When the aqueous cleavage of the Si-F bond of Si(OSiH3)(OH)2-F (a cluster model of fluorinated SiO2) by water (helped by HF) (3 further explicit waters, etchant at 1 mol/L, associative path) is calculated with DLPNO-CCSD(T)/CBS//B3LYP-D4 plus ωB97M-V/SMD solvation (remark: this method missed its lab check; the change with temperature is unreliable), the log10 of the Eyring rate constant per bond (s⁻¹) at 80 °C and 1 M etchant is -2.1.
We ran RPBE//rev-vdW-DF2 on the reaction SiH3SiH2SiH2* → SiH3SiH2* + SiH2* on Si-terminated IrSi(011) (axes b < a < c) (remark: an adsorbate has partly split; a lower path, on which other bonds change too, may exist) and found that its energy barrier for the surface reaction from the adsorbed initial state is 0.68 eV.
When H interstitial in 1:3:6 (In:Ga:Zn) amorphous In-Ga-Zn oxide (mean over samples) is calculated with DD-PBE0 (remark: a learned potential made the glass; the activation energy is too high, to judge by measurements), the migration energy for long-range transport measured from the global-minimum site, charge state +1 is 1.28 eV.
We ran ωB97M-V//ωB97X-D3(BJ) on ZnCl(NC4H8)⁺ → Cl⁺ + Zn(NC4H8) in the gas phase (ligand: pyrrolidino) (remark: not checked against measurements) and found that its 0 K dissociation energy is 10.02 eV.
When the dissociation step Al(CH3CH(CH2)CH3)F2_ads → Al(CH3CH(CH2)CH3)F_ads + F_ads at the Al-terminated (100) facet of RuAl is calculated with RPBE//rev-vdW-DF2, the energy barrier for the surface reaction from the adsorbed initial state is 0.94 eV and the transition-state energy relative to the gas-phase reactant is -0.67 eV.
When the reaction O-H* + (O)2WF4* → (O)3WF3* + HF (later ligand exchange; following O-H* + WF6 → O-WF5* + HF and then O-H* + O-WF5* → (O)2WF4* + HF; the grafted W is bonded to two O of the surface) on amorphous SiO2 with 4.1 OH groups per square nanometer (1.45 nm² cell) is calculated with transition-state theory on ωB97M-V//r²SCAN+rVV10 (remark: r2SCAN+rVV10 missed its lab check on barriers; a higher saddle may lie on the way; may be largely strain; one patch of a glass that a learned potential made), the lg(k/s⁻¹) at 100 °C is -14.3, the lg(k/s⁻¹) at 200 °C is -8.8, the lg(k/s⁻¹) at 300 °C is -5.2 and the lg(k/s⁻¹) at 400 °C is -2.7.
We ran PBEsol on rescaled r²SCAN geometries on a free-standing 0.45 nm thick (110) film of TiN in Fm-3m (3 atomic layers) and found that its density of states at the Fermi level is 0.534 states/(eV atom).
We ran DFT (PBEsol) on diffusion of oxygen along the Σ3 (111)[1-10] symmetrical tilt grain boundary in face-centered cubic copper (remark: the same calculation in r2SCAN missed its lab check) and found that its solute segregation energy from the preferred site in bulk copper (negative for binding) is -0.09 eV.
When the point defect Pd_{Ga} in gallium nitride (net spin 3 μB at charge 0 and 2 μB at charge -1) is calculated with r²SCAN + one-dimensional multiphonon theory with HSE06 coupling (remark: other routes probably dominate; such values missed their lab check badly, and real capture can be far faster), the direct MPE hole capture cross section at 300 K (initial charge -1) is 1.5e-20 cm².
We ran transition-state theory with Eckart tunneling on r²SCAN-D4//ωB97X-D3(BJ) on the gas-phase addition of BH3 to MoO2Br2 to form MoH(O)(BH2O)Br2 (remark: not checked against measurements; in ωB97M-V at 300 °C it's limited by collisions, so only an upper bound; overstated, as the saddle lies below the reactants; may be far slower at low pressure) and found that its log10 k_HPL at 100 °C (k in cm³/molecule/s) is -9.2, its log10 k_HPL at 200 °C (k in cm³/molecule/s) is -9.2, its log10 k_HPL at 300 °C (k in cm³/molecule/s) is -9.2 and its log10 k_HPL at 400 °C (k in cm³/molecule/s) is -9.3.
We ran transition-state theory with Eckart tunneling on CCSD(T)//ωB97X-D3(BJ) on the gas-phase addition of HCl to MoO2Br2 to form MoO(OH)Br2Cl (remark: not checked against measurements; part of the path wasn't followed, so the barrier may be higher; may be far slower at low pressure; its basis overbinds saddles with such heavy atoms, so the barrier is probably too low) and found that its log10 k_HPL at 100 °C (k in cm³/molecule/s) is -23.4, its log10 k_HPL at 200 °C (k in cm³/molecule/s) is -21.3, its log10 k_HPL at 300 °C (k in cm³/molecule/s) is -19.9 and its log10 k_HPL at 400 °C (k in cm³/molecule/s) is -18.9.
We ran r²SCAN-D4//ωB97X-D3(BJ) on electron-impact dissociative attachment of NbI4 gas forming NbI3 and I⁻ (remark: not checked against measurements) and found that its thermodynamic threshold (T = 0 K) is -0.11 eV.
When the gas-phase dissociative electron attachment e⁻ + SiPhCl2 → SiCl2 + Ph⁻ is calculated with PBE0-D3(BJ)//ωB97X-D3(BJ) (remark: not checked against measurements), the thermodynamic threshold (T = 0 K) is 1.67 eV.
When Si-substituted HfO2 (monoclinic, P21/c) with a Si cation fraction of 6.25% (clamped to the polar phase's (001) plane at 0% biaxial strain, in its own lowest orientation, one quasi-random Hf30Si2O64 cell) is calculated with HSE06 on r²SCAN+rVV10 geometries (remark: not checked against measurements), the calculated energy band gap (counting any defect levels) is 5.9 eV.
We ran r²SCAN+rVV10 on one Nb atom on free-standing monolayer h-BN with a divacancy (remark: not checked against measurements; leaving the opening costs more) and found that its trans-sheet penetration energy barrier measured from the as-landed position is 1.07 eV.
We ran r2SCAN meta-GGA on an H atom (neighbours Zn at 1.75 Å (which has 3 O), Zn at 1.87 Å (4 O), In at 2.24 Å (3 O); nearest O at 2.48 and 2.60 Å) at an O vacancy holding one H (charge 0; as H on metal; the missing O was bonded to 2 In and 2 Zn; nearest metals Zn at 1.9 Å, Zn at 2.1 Å, In at 2.1 Å, In at 2.3 Å and In at 3.7 Å) in amorphous mixed oxide of indium, gallium and zinc in the atomic proportions 5:1:6 (remark: a learned potential made the glass; this form is never the stable one in HSE06) and found that its atomic s spin population ρ_s in the PAW sphere is 0.082 electrons.
We ran r²SCAN+rVV10 on polar orthorhombic (space group No. 29) ZrO2 with Al on 6.25% of cation sites, compensating V_O on 1.56% and uncompensated V_O on 3.12% of O sites (stress-free, one quasi-random Zr30Al2O61 cell, lowest unconstrained path found for polarization reversal in 32 formula units) (remark: not checked against measurements; the saddle is unconfirmed; a path that begins at a vacancy wasn't tried) and found that its transition-state energy for polarization switching, relative to the initial polar state is 86.7 meV per formula unit.
When single V adatom on free-standing pristine graphene (where it lands) is calculated with r²SCAN+rVV10 (remark: the spin state depends on the k-mesh), the Hirshfeld-partitioned spin magnetization on V is 3.91 μ_B and the total magnetization is 5 μ_B.
We ran PBE0-D3(BJ)/SMD//B3LYP-D4 on the wet-etch step in which HF in water breaks the Ge-Si bond of the SiGe cluster model GeH(GeH3)(SiH3)-SiH3 (3 further explicit waters, etchant at 1 mol/L, direct path with no adduct) (remark: this method missed its lab check; ωB97M-V's barriers for Ge and SiGe are far above those from measured etch rates) and found that its Gibbs free energy barrier at 25 °C (largest rise from the reactants or any preceding minimum) is 179.6 kJ mol⁻¹ and its log10 of the Eyring rate constant per bond (s⁻¹) at 25 °C and 1 M etchant is -18.7.
When an O atom (bonded to 2 In and 1 Zn; 2.53 Å from the defect) at an O vacancy (charge 0; the missing O was bonded to 1 In and 2 Ga; nearest metals Ga at 1.5 Å, In at 1.7 Å, Ga at 2.9 Å, In at 3.0 Å and Zn at 3.2 Å) in amorphous mixed oxide of indium, gallium and zinc in the atomic proportions 4:2:3 is calculated with LAK on r²SCAN geometries (remark: such values missed their lab check; a learned potential made the glass), the ¹⁷O quadrupolar coupling constant C_Q is 5.41 MHz.
We ran transition-state theory on r²SCAN+rVV10 on the reaction Ru(tmm)(CO)3 → Ru(tmm)(CO)2* + CO* (Ru(tmm)(CO)3 = tricarbonyl(trimethylenemethane)ruthenium) at a full inhibitor layer of butanal (bound by butanal → C4H7O* + ½ H2; 5.9 per nm²), less one molecule per cell, on bare (110) face of molybdenum (1.54 nm² cell, gas at 10 Pa) (remark: not checked against measurements; a spectator ligand has slipped on or left its metal; from a constrained structure, not a true saddle; the inhibitors move aside, over an unknown barrier; the top may be a constrained point on the way into the layer; with estimated vibrations) and found that its log10 of the reverse rate constant in s⁻¹ at 250 °C is -2.5.
When BaNi2Al9 in P6/mmm (r2SCAN structure) is calculated with DFT (PBEsol), the areal ballistic conductance for transport normal to the (0001) plane is 0.429 ×10¹⁵ S/m², the areal ballistic conductance for transport normal to the (10-10) plane is 0.381 ×10¹⁵ S/m², the areal ballistic conductance for transport normal to the (11-20) plane is 0.381 ×10¹⁵ S/m² and the areal ballistic conductance for transport normal to the (10-11) plane is 0.423 ×10¹⁵ S/m².
When NH3* decomposition to NH2* and H* on the (111) face of iridium carrying 1.9 acetylacetonate groups per square nanometer (1.61 nm² cell, acac: acetylacetonate) is calculated with optB88-vdW//rev-vdW-DF2 (remark: the same calculation in rev-vdW-DF2 missed its lab check on clean surfaces' barriers; the clean surface's cell may differ in width), the difference in gas-referenced transition-state energy between the covered and clean surfaces (covered − clean) is -0.09 eV.
When the gas-phase dissociation GeCl2(SMe2) → GeCl(SMe2) + Cl is calculated with ωB97M-V//ωB97X-D3(BJ) (remark: not checked against measurements), the 0 K bond dissociation energy is 4.05 eV.